1. B1 CaPo: r2SCAN+rVV10 net magnetic moment 0.00 μB/atom
2. Cs24Cr7O25(TeO3) (P1): DFT-HSE06 (remark: the magnetic order is undecided) net magnetic moment 0.03 μB/atom
3. La2NiS (R-3m): r2SCAN+rVV10 net magnetic moment 0.00 μB/atom
4. Hf3Co2Si3 (Cmcm): DFT-r2SCAN (remark: the magnetic order is undecided) net magnetic moment 0.16 μB/atom
5. CoIn7Ga8Al16O48 (C2): r2SCANh (remark: the magnetic order is undecided) net magnetic moment 0.05 μB/atom
6. CeTi2O6 (C2/m): DFT-r2SCAN net magnetic moment 0.00 μB/atom
7. AgPb11Sn4Te16 (P1): HSEsol net magnetic moment 0.00 μB/atom
8. LiCa2Cu2 (Cmmm): DFT-PBEsol net magnetic moment 0.00 μB/atom